[r2SCAN meta-GGA] niobium mononitride (I41md): density ρ = 8.17 g/cm^3, cohesive energy E_c = 6.91 eV atom⁻¹ [measured: NbN (NaCl type, Fm-3m): cohesive energy 7.405 eV per atom; NbN (phase not stated): density 8.4 g/cm³ (298 K)]
[r2SCAN meta-GGA] NaBC7 (P1): density ρ = 1.95 g/cm^3, cohesive energy E_c = 6.81 eV atom⁻¹, DOS at the Fermi level = 0.032 per eV per atom
[r2SCAN+rVV10] SrInSnBr5 (P21/c): density ρ = 4.83 g/cm^3, formation energy with respect to competing phases = 5 meV/atom, cohesive energy E_c = 3.34 eV atom⁻¹
[r2SCAN meta-GGA] AgCuCdSiSe4 (I-4): density ρ = 5.45 g/cm^3, formation energy with respect to competing phases = 11 meV/atom, cohesive energy E_c = 3.28 eV atom⁻¹
[r2SCAN meta-GGA] CaTe2O7 (P212121): density ρ = 4.82 g/cm^3, formation energy with respect to competing phases = 75 meV/atom, cohesive energy E_c = 4.13 eV atom⁻¹
[optB86b-vdW] SnGeCl2F4 (Cm): density ρ = 4.00 g/cm^3, formation energy with respect to competing phases = 62 meV/atom
[r2SCAN meta-GGA] Ti6GaGe5Sb4Te2 (Pmm2): density ρ = 6.90 g/cm^3, formation energy with respect to competing phases = 42 meV/atom, cohesive energy E_c = 4.11 eV atom⁻¹, DOS at the Fermi level = 0.42 per eV per atom
[r2SCAN meta-GGA] LaPdNH2 (P4/mmm): density ρ = 7.46 g/cm^3, formation energy with respect to competing phases = 100 meV/atom, cohesive energy E_c = 4.17 eV atom⁻¹, DOS at the Fermi level = 0.18 per eV per atom
[r2SCAN meta-GGA] NaNb4C3S2 (P-3m1): density ρ = 6.07 g/cm^3, formation energy with respect to competing phases = 35 meV/atom, cohesive energy E_c = 6.48 eV atom⁻¹, DOS at the Fermi level = 0.32 per eV per atom
[r2SCAN meta-GGA] BaCa3Cu4N4 (P-42m): density ρ = 4.83 g/cm^3, formation energy with respect to competing phases = 56 meV/atom, cohesive energy E_c = 4.14 eV atom⁻¹
[r2SCAN meta-GGA] K2InCr2HfSe8 (C2/m): density ρ = 5.36 g/cm^3, formation energy with respect to competing phases = 105 meV/atom, cohesive energy E_c = 3.72 eV atom⁻¹, DOS at the Fermi level = 0.26 per eV per atom
[r2SCAN meta-GGA] Zr12ZnAl3 (Im-3m): density ρ = 6.19 g/cm^3, formation energy with respect to competing phases = 2 meV/atom, cohesive energy E_c = 5.30 eV atom⁻¹, DOS at the Fermi level = 0.78 per eV per atom
[HSE06 hybrid DFT] La8FeGa3V4O24 (P-1): density ρ = 6.80 g/cm^3, formation energy with respect to competing phases = 10 meV/atom
[r2SCAN meta-GGA] Y4Rh3Pd9 (Pm-3m): density ρ = 9.92 g/cm^3, formation energy with respect to competing phases = 64 meV/atom, cohesive energy E_c = 5.10 eV atom⁻¹, DOS at the Fermi level = 0.65 per eV per atom
[r2SCAN meta-GGA] YWPd6 (P4/mmm): density ρ = 11.81 g/cm^3, formation energy with respect to competing phases = 107 meV/atom, cohesive energy E_c = 4.97 eV atom⁻¹, DOS at the Fermi level = 0.43 per eV per atom
[r2SCAN+rVV10] Mg2ZnCrN4 (I-42m): density ρ = 3.96 g/cm^3, formation energy with respect to competing phases = 38 meV/atom, cohesive energy E_c = 4.21 eV atom⁻¹
[r2SCAN meta-GGA] divanadium phosphide (Pnma): density ρ = 5.86 g/cm^3, formation energy with respect to competing phases = -9 meV/atom, cohesive energy E_c = 5.11 eV atom⁻¹, DOS at the Fermi level = 0.64 per eV per atom
[r2SCAN meta-GGA] tungsten sulfide selenide (Pnnm): density ρ = 7.98 g/cm^3, formation energy with respect to competing phases = -1 meV/atom, cohesive energy E_c = 5.24 eV atom⁻¹
[r2SCAN meta-GGA] Li3InV2O8 (C2/m): density ρ = 3.85 g/cm^3, formation energy with respect to competing phases = 16 meV/atom, cohesive energy E_c = 5.22 eV atom⁻¹
[r2SCAN meta-GGA] Y4ZrSi3 (I4/mcm): density ρ = 4.68 g/cm^3, formation energy with respect to competing phases = 73 meV/atom, cohesive energy E_c = 5.25 eV atom⁻¹, DOS at the Fermi level = 0.64 per eV per atom
[r2SCAN meta-GGA] PbHfO3 (R-3): density ρ = 8.27 g/cm^3, formation energy with respect to competing phases = 56 meV/atom, cohesive energy E_c = 6.26 eV atom⁻¹
[r2SCAN+rVV10] ZnGaSbTe (Pmm2): density ρ = 5.60 g/cm^3, cohesive energy E_c = 2.80 eV atom⁻¹
[r2SCAN+rVV10] K8Hg3CdTe4 (Pm-3m): density ρ = 4.62 g/cm^3, cohesive energy E_c = 2.17 eV atom⁻¹
[r2SCAN+rVV10] CsZr3Te2 (P4/nmm): density ρ = 4.76 g/cm^3, formation energy with respect to competing phases = 71 meV/atom, cohesive energy E_c = 4.75 eV atom⁻¹, DOS at the Fermi level = 0.53 per eV per atom